Calculated properties

Task: estimate the r2SCAN+rVV10 result for HfZr4Sb4 in No. 63.
Answer: magnetic moment 0.00 μB/atom

Q: What does r2SCAN meta-GGA give for Hf3Nb2N4 in No. 166?
A: The bulk modulus B0 is 266 GPa.

Task: estimate the r2SCAN+U result for KCrVF6 in No. 36.
Answer: magnetic moment 0.00 μB/atom

Task: estimate the DFT (PBEsol) result for ScVGe in No. 129.
Answer: E_form -0.66 eV/atom

Q: What does r2SCAN meta-GGA give for Ba4Mn2Fe2O9 in C2?
A: The volume is 15.3 Å³/atom.

Q: What does r2SCAN meta-GGA give for SrTeO2F4 in No. 11?
A: The mass density is 4.00 g cm⁻³, the E_hull (compound itself excluded from the hull) is 76 meV atom⁻¹ and the cohesive energy Ec is 4.12 eV/atom.

Task: estimate the LAK result for K2SrP6 in No. 187.
Answer: volume 27.1 Å³/atom

Q: What does r2SCAN meta-GGA give for Y3Au7In2 in No. 71?
A: The mass density is 12.56 g cm⁻³, the cohesive energy Ec is 4.17 eV/atom and the electronic density of states at the Fermi level N(EF) is 0.45 per eV per atom.

Q: What does r2SCAN meta-GGA give for Ni2Al in No. 139 (remark: the magnetic order is undecided)?
A: The largest atomic magnetic moment is 0.16 μ_B, the magnetization is 0.00 T, the unsigned degree of spin polarisation at EF is 0.0 % and the ferromagnetic stabilization energy relative to the lowest competing magnetic order is -0.9 meV per magnetic atom.

Task: estimate the r2SCAN meta-GGA result for Li3PdF5 in Cmcm.
Answer: largest atomic magnetic moment 1.24 μ_B, magnetization 0.00 T and ferromagnetic stabilization energy relative to the lowest competing magnetic order -221 meV per magnetic atom

Q: What does r2SCAN meta-GGA give for MnRuF6 in No. 148?
A: The magnetic moment is 0.00 μB/atom.

Q: What does r2SCAN+rVV10 give for Ba4Mo9S22 in No. 1?
A: The magnetic moment is 0.00 μB/atom.

Task: estimate the DFT (PBE) result for Li2CuO2(O2) in No. 10.
Answer: mass density 3.45 g cm⁻³, E_hull (compound itself excluded from the hull) 50 meV atom⁻¹, cohesive energy Ec 3.75 eV/atom and electronic density of states at the Fermi level N(EF) 0.26 per eV per atom

Task: estimate the r2SCAN meta-GGA result for Zr5Nb2O12 in No. 44.
Answer: mass density 5.53 g cm⁻³, E_hull (compound itself excluded from the hull) 137 meV atom⁻¹ and cohesive energy Ec 7.25 eV/atom

Q: What does r2SCAN+rVV10 give for Th(PO4)I in No. 14?
A: The E_form is -2.90 eV/atom.

Task: estimate the r2SCAN meta-GGA result for Sr4CoO5 in No. 47.
Answer: E_form -2.59 eV/atom